DFT results

| formula | symmetry | functional | result | experimental value |
|---|---|---|---|---|
| bismuth ferrite (BiFeO3) | R-3, rhombohedral | r²SCAN+U | electron mass (in the ab plane) 3.8 m_e; electron mass (along c) 4.9 m_e | - |
| Rb2SrTe2O6 | R-3m, rhombohedral | r²SCAN | electron mass (in the ab plane) 1.3 m_e; electron mass (along c) 12 m_e | - |
| Nb2CuSrO6F | I-4m2, tetragonal | r²SCAN | electron mass (in the ab plane) 0.39 m_e | - |
| RbGaN4H8 | P4/n, tetragonal | r²SCAN+rVV10 | electron mass (in the ab plane) 0.39 m_e; electron mass (along c) 0.45 m_e | - |
| YTlP2Se6 | P21, monoclinic | r²SCAN+rVV10 | electron mass (at 21° from a) 1.0 m_e; electron mass (along b) 1.6 m_e; electron mass (at 12° from [101]) 2.2 m_e | - |
| MgAl2Se4 (magnesium aluminum selenide) | P-42m, tetragonal | r²SCAN+rVV10 | electron mass (in the ab plane) 0.29 m_e; electron mass (along c) 0.25 m_e | - |
| C18H18Cl2N2O2 | P-1, triclinic | r²SCAN+rVV10 | electron mass (at 18° from the normal to the bc plane) 2.1 m_e; electron mass (at 18° from b) 5.0 m_e; electron mass (at 5° from the normal to the ab plane) 7.8 m_e | - |
| C8H7O9Tb | P-1, triclinic | r²SCAN+rVV10 | electron mass (at 3° from [1−11]) 2.1 m_e; electron mass (at 19° from [11−1]) 3.6 m_e; electron mass (at 15° from [011]) 26 m_e | - |
| GaCu2EuSr2O7 | Ima2, orthorhombic | r²SCAN | electron mass (along b) 14 m_e; electron mass (along c) 14 m_e | - |
| monoclinic silver dimolybdate | - | r²SCAN | electron mass (along b) 4.8 m_e; electron mass (at 8° from a) 6.0 m_e; electron mass (at 8° from the normal to the ab plane) 18 m_e | - |
| Ac3Na4SbS8 | R-3m, rhombohedral | r²SCAN+rVV10 | electron mass (in the ab plane) 0.40 m_e; electron mass (along c) 0.66 m_e | - |
| KBiCl4 (potassium bismuth chloride) | C2/c, monoclinic | r²SCAN+rVV10 | electron mass (at 3° from a) 5.9 m_e; electron mass (at 3° from the normal to the ab plane) 9.9 m_e; electron mass (along b) 21 m_e | - |
| Ag3SbCl2F6 | C2/m | r²SCAN | electron mass (at 21° from [101]) 0.44 m_e; electron mass (along b) 0.52 m_e; electron mass (at 31° from [10−1]) 0.69 m_e | - |
| Sr2SnGeSe4 | P2/m | r²SCAN+rVV10 | electron mass (along b) 0.20 m_e; electron mass (along a) 0.21 m_e; electron mass (normal to the ab plane) 0.95 m_e | - |
| HfTl2Sb2O6 | C2/m, monoclinic | r²SCAN+rVV10 | electron mass (along b) 0.19 m_e; electron mass (at 6° from a) 0.62 m_e; electron mass (at 6° from the normal to the ab plane) 1.0 m_e | - |
| K4Dy3PuS8 (potassium dysprosium plutonium sulfide) | R-3m, rhombohedral | r²SCAN+rVV10 | electron mass (in the ab plane) 6.0 m_e | - |
| C14H15N3OS2 | P-1, triclinic | r²SCAN+rVV10 | electron mass (along a) 1.9 m_e; electron mass (at 16° from b) 11 m_e; electron mass (at 15° from the normal to the ab plane) 28 m_e | - |
| Ba4La2Cu2O9 (barium lanthanum copper oxide) | P-4n2, tetragonal | r²SCAN | electron mass (along c) 1.1 m_e | - |
| Rb2HgC2O6 | C2/m, monoclinic | r²SCAN | electron mass (along b) 0.32 m_e; electron mass (at 7° from the normal to the ab plane) 2.1 m_e; electron mass (at 7° from a) 13 m_e | - |
| tin monosulfide (SnS) | R3m, rhombohedral | r²SCAN+rVV10 | electron mass (in the ab plane) 0.13 m_e; electron mass (along c) 0.11 m_e | SnS (Pnma): electron mass = 0.45 m_e (density-of-states, approximate); SnS (orthorhombic, Pnma): electron mass = 0.45 m_e (density-of-states) |
| Tl3La2CeSe6 (thallium lanthanum cerium selenide) | C2/m, monoclinic | r²SCAN+rVV10 | electron mass (at 2° from a) 8.2 m_e; electron mass (along b) 11 m_e; electron mass (at 2° from the normal to the ab plane) 21 m_e | - |
| C12H18N4Se2 | C2/c, monoclinic | r²SCAN+rVV10 | electron mass (at 16° from a) 1.4 m_e; electron mass (at 16° from the normal to the ab plane) 2.9 m_e; electron mass (along b) 3.9 m_e | - |
| CsNa2BO3 | Pmmn | r²SCAN | electron mass (along b) 0.32 m_e; electron mass (along c) 0.49 m_e; electron mass (along a) 0.55 m_e | - |
| TiAg2Te3O12 | C2/m, monoclinic | r²SCAN | electron mass (at 6° from [10−1]) 0.43 m_e; electron mass (along b) 0.52 m_e; electron mass (at 26° from the normal to the ab plane) 0.55 m_e | - |
| 2H-gadolinium diiodide | - | r²SCAN+rVV10 | electron mass (in the ab plane) 29 m_e | - |
| Ra4Cu2Sc2O9 | Fmmm | r²SCAN | electron mass (along c) 3.5 m_e; electron mass (along b) 8.7 m_e | - |
| C2H7GdO8S | P-1 | r²SCAN+rVV10 | electron mass (at 8° from b) 25 m_e | - |
| C10H4I2O3 | P-1, triclinic | r²SCAN+rVV10 | electron mass (at 17° from [10−1]) 1.2 m_e; electron mass (at 10° from a) 4.1 m_e | - |
| antimony monohydride (SbH) | C2/m, monoclinic | r²SCAN+rVV10 | electron mass (along b) 0.18 m_e; electron mass (at 6° from a) 0.34 m_e; electron mass (at 6° from the normal to the ab plane) 3.7 m_e | - |
| Al3Si2O7(OH)3 | P-1 | r²SCAN | electron mass (at 9° from c) 0.42 m_e; electron mass (at 18° from [110]) 0.43 m_e; electron mass (at 25° from [1−10]) 0.45 m_e | - |
| Ca3CoRhO6 (calcium cobalt rhodium oxide) | P-1, triclinic | r²SCAN+U | electron mass (at 47° from the normal to the ab plane) 11 m_e; electron mass (at 41° from c) 26 m_e | - |
| Nd3Si2S8Br | C2/c, monoclinic | r²SCAN | electron mass (at 3° from c) 1.4 m_e; electron mass (along b) 1.7 m_e; electron mass (at 3° from the normal to the bc plane) 1.9 m_e | - |